{"compound": "Ti6Si2P", "space_group": "P-62m, hexagonal", "system": "on the lattice of Ti6Ga2P", "method": "hybrid DFT (HSE06)", "calculated band gap [eV]": 0.00}
{"compound": "GaY2C", "space_group": "R-3m, rhombohedral", "method": "rMS-RPBEl", "density of states within about 0.2 eV of the Fermi level [states/eV per atom]": 0.794, "mean Fermi velocity [10⁵ m/s]": 3.209}
{"compound": "Ga3MgCa", "space_group": "I-4m2, tetragonal", "method": "WC", "formation energy [eV per atom]": -0.42}
{"compound": "ScYAs", "space_group": "P4/nmm, tetragonal", "method": "DFT (r2SCAN)", "volume [Å³ per atom]": 22.2}
{"compound": "ZrGeO4 (zirconium orthogermanate)", "space_group": "Cmmm, orthorhombic", "system": "-2.25% uniaxial strain along [100]", "method": "HSE06+BSE", "refractive index at 589 nm with excitons": 2.136}
{"compound": "TiAs2O6Br2", "space_group": "P-3, trigonal", "method": "SevenNet-0+D3(BJ) (machine-learned potential)", "volume [Å³ per atom]": 16.8}
{"compound": "ordered Hg0.25Cd0.5Zn0.25Te", "space_group": "I-4, tetragonal", "method": "MS-B86bl", "hole mass (harmonic mean over directions) [m_e]": 0.114}
{"compound": "ordered As2Te2Se0.5S0.5", "space_group": "P2/m, monoclinic", "method": "rVV10", "remark": "doubtful", "hole mass (harmonic mean over directions) [m_e]": 0.235}
{"compound": "ZnNi6Ta", "space_group": "P-6m2, hexagonal", "method": "PET-OMat-S (machine-learned potential)", "bulk modulus [GPa]": 195}
{"compound": "TiNbC", "space_group": "Cm", "method": "hybrid DFT (HSE06)", "remark": "doubtful: the cells may differ in a second way, such as a distortion that only some of them made, so their differences needn't come from the stated change", "highest zone-centre vibration of the computed cell [cm⁻¹]": 675.8}
{"compound": "TiSrSi2O7", "space_group": "Cmcm, orthorhombic", "system": "+0.75% uniaxial strain along [001]", "method": "DFT (r2SCAN)", "lowest optical phonon at the zone centre (negative if imaginary) [cm⁻¹]": 73.37, "mean electronic relative permittivity": 3.080, "long-wavelength refractive index (mean over directions)": 1.755}
{"compound": "ordered ScTe0.5S0.5", "space_group": "R3m, rhombohedral", "system": "-1% biaxial strain in the (11-20) plane", "method": "PET-OMat-S (machine-learned potential)", "energy relative to the unstrained cell [meV/atom]": 2.077, "mean in-plane stress, positive in tension [GPa]": -1.619}
{"compound": "VZrC", "space_group": "P2_1/m, monoclinic", "system": "on the lattice of NbVC", "method": "r2SCAN+SOC", "density of states within about 0.2 eV of the Fermi level [states/eV per atom]": 0.724}
{"compound": "fluorite-type strontium dichloride", "system": "+2.4% biaxial strain in the (111) plane, other dimensions held", "method": "PET-OMat-S+D3(BJ) (machine-learned potential)", "energy relative to the unstrained cell [meV/atom]": 7.766, "mean in-plane stress, positive in tension [GPa]": 1.699}
{"compound": "AlVO4 (aluminium orthovanadate)", "space_group": "F-43m, cubic", "method": "DFT-PBEsol", "bulk modulus [GPa]": 99}
{"compound": "SnAg2Ni2Sb", "space_group": "P4mm, tetragonal", "system": "on the lattice of Ag2Au2SnSb", "method": "r2SCAN+rVV10", "density of states within about 0.2 eV of the Fermi level [states/eV per atom]": 0.578}
{"compound": "Pt2CoCr", "space_group": "P4/mmm, tetragonal", "method": "hybrid DFT (HSE06)", "remark": "doubtful: the cell isn't fully relaxed", "lowest optical phonon at the zone centre (negative if imaginary) [cm⁻¹]": 120.2}
{"compound": "CuAcF6", "space_group": "C2/m, monoclinic", "system": "at 10 GPa", "method": "hybrid DFT (HSE06)", "calculated band gap [eV]": 4.04}
{"compound": "SnInSb", "space_group": "F-43m, cubic", "method": "DFT-PBEsol", "formation energy [eV per atom]": 0.15}
{"compound": "KHI2", "space_group": "C2/c, monoclinic", "method": "r2SCAN+rVV10", "hole mass (harmonic mean over directions) [m_e]": 0.753}
{"compound": "Y2CS", "space_group": "R3m", "system": "-0.75% biaxial strain in the (11-20) plane", "method": "PBEsol0", "calculated band gap [eV]": 1.68}
{"compound": "Ni3BaO4", "space_group": "Cmmm, orthorhombic", "method": "MACE-MPA-0 (machine-learned potential)", "remark": "doubtful: it relaxed to a cell whose proportions differ from the given one's by over 8%", "volume [Å³ per atom]": 15.6}
{"compound": "Pt2RhGe2", "space_group": "P-3m1, trigonal", "method": "vdW-DF3-opt1", "density of states within about 0.2 eV of the Fermi level [states/eV per atom]": 0.558}
{"compound": "Ga4NP2Sb", "space_group": "P3m1, trigonal", "method": "MACE-MPA-0 (machine-learned potential)", "lowest optical phonon at the zone centre (negative if imaginary) [cm⁻¹]": 41.16}